DFT results

Compound, Symmetry, Case, Functional, Result
orthorhombic PtPdGe2, Pmn21, -, optB88-vdW, formation energy -0.4 eV atom⁻¹
Bi2Se2Te, -, "free-standing 2D crystal, two layers, parallel, Se over Se", HSE06@PBE, calculated VBM–CBM gap 1.4 eV
NbS2, -, "free-standing 2D crystal, two layers, parallel, S over S", DFT-PBE, E_vac − E_F 6.2 eV
CoNiPtCu3, P3m1, 1 + 1 superlattice, DFT-PBEsol, density of states within about 0.4 eV of the Fermi energy 0.750 states/eV per atom; spin polarization near E_F -51.07 %; maximum spin magnetic moment on a single atom 1.654 Bohr magnetons
rhombohedral ordered YSc0.5In0.5N2, R-3m, 1 + 1 superlattice, PET-MAD-S 1.6 (machine-learned potential), volume 13 Å^3/atom
GeSb2STe3, -, "free-standing 2D crystal, two layers, parallel, Te over Te", rev-vdW-DF2, lattice parameter along the a axis 4.151 Å; average distance from each atom to its closest neighbor 2.909 Å; geometric thickness (center to center of the outermost atoms) 25.17 Å; interlayer separation d (center to center) 14.52 Å
orthorhombic PtNiSi2, Pmn21, -, DFT-r2SCAN, density of states within about 0.4 eV of the Fermi energy 0.250 states/eV per atom
SnPbSSe, P3m1, 1 + 1 superlattice, PET-MAD-S 1.6 (machine-learned potential), formation energy -0.5 eV atom⁻¹